Simulation summary

At the PBEsol on r²SCAN geometries level, Cl on O's site (2.3 Å into the monoclinic ZrO2(010) from the electrode's outer plane; nearest its centre are Cl at 0.0 Å, Zr at 2.5 Å and Ti at 2.5 Å) in a stack of TiN(001)/m-ZrO$_{2}$(010)/TiN(001) stack (remark: atoms' shifts narrowly missed their lab check; one small model of the interface; the stack has a lower, rebuilt form; includes a wider rearrangement of the stack; the stack's own moments are left out) shows an initial-state Zr 3d binding-energy shift caused by the defect (one atom 2.5 Å from the defect's centre) of 0.23 eV, an initial-state Ti 2p binding-energy shift caused by the defect (one atom 2.5 Å from the defect's centre) of -0.19 eV, an initial-state Zr 3d binding-energy shift caused by the defect (one atom 2.6 Å from the defect's centre) of 0.65 eV, an initial-state O 1s binding-energy shift caused by the defect (one atom 2.8 Å from the defect's centre) of 0.46 eV, an initial-state O 1s binding-energy shift caused by the defect (one atom 2.9 Å from the defect's centre, the lower in value of 2 sorts there) of 0.07 eV and an initial-state O 1s binding-energy shift caused by the defect (one atom 2.9 Å from the defect's centre, the higher in value of 2 sorts there) of 0.22 eV.